Computed values

When CaNi2F6 (C2/m) is calculated with BLYP, the maximum local spin moment is 1.683 μ_B.
We ran PBEsol on a (11-20) slab of LiCrSe2 (R-3m) (14.6 Å thick film) and found that its maximum local spin moment is 2.960 μ_B.
We ran r²SCAN on Bi replacing Pb in Na2CdPbO4 (P2/m) (1 of 4 replaced) and found that its maximum local spin moment is 0.182 μ_B.
When MgMnVP2O8F2 (P-1) is calculated with PBEsol, the maximum local spin moment is 3.830 μ_B.